Computed values

r2SCAN meta-GGA predicts that ErCr2Si2 (I4/mmm) has a mean net atomic charge of Er from Bader analysis of 1.59 e, a mean net atomic charge of Cr from Bader analysis of 0.44 e and a mean net atomic charge of Si from Bader analysis of -1.23 e.
r2SCAN meta-GGA gives In₈Ba₃Ge₃ (Immm, orthorhombic) a mean net atomic charge of Ba from Bader analysis of 1.20 e, a mean net atomic charge of In from Bader analysis of -0.24 e and a mean net atomic charge of Ge from Bader analysis of -0.56 e.
r2SCAN+rVV10 gives C₁₂H₁₂CdCl₂N₂O₂ (P1̄, triclinic) a mean net atomic charge of N from Bader analysis of -1.24 e, a mean net atomic charge of H from Bader analysis of 0.07 e, a mean net atomic charge of Cd from Bader analysis of 1.25 e, a mean net atomic charge of C from Bader analysis of 0.33 e, a mean net atomic charge of O from Bader analysis of -1.12 e and a mean net atomic charge of Cl from Bader analysis of -0.67 e.
r2SCAN meta-GGA predicts that HgMg₃O₄ (Pmn2₁, orthorhombic) has a mean net atomic charge of Mg from Bader analysis of 1.74 e, a mean net atomic charge of Hg from Bader analysis of 0.85 e and a mean net atomic charge of O from Bader analysis of -1.51 e.
r2SCAN meta-GGA gives calciolangbeinite (K₂Ca₂S₃O₁₂) (P2₁2₁2₁, orthorhombic) a mean net atomic charge of K from Bader analysis of 0.90 e, a mean net atomic charge of Ca from Bader analysis of 1.69 e, a mean net atomic charge of S from Bader analysis of 4.09 e and a mean net atomic charge of O from Bader analysis of -1.45 e.
r2SCAN meta-GGA predicts that Cu₂LaCaSi₂ (P3̄m1, trigonal) has a mean net atomic charge of Ca from Bader analysis of 1.42 e, a mean net atomic charge of La from Bader analysis of 1.55 e, a mean net atomic charge of Cu from Bader analysis of -0.56 e and a mean net atomic charge of Si from Bader analysis of -0.93 e.
r2SCAN meta-GGA gives Ti₂Gd₂O₇ (C2/m, monoclinic) a mean net atomic charge of Gd from Bader analysis of 2.20 e, a mean net atomic charge of Ti from Bader analysis of 2.28 e and a mean net atomic charge of O from Bader analysis of -1.28 e.
r2SCAN meta-GGA gives Rh₂La₆C (P2₁/c, monoclinic) a mean net atomic charge of La from Bader analysis of 1.03 e, a mean net atomic charge of Rh from Bader analysis of -2.04 e and a mean net atomic charge of C from Bader analysis of -1.94 e.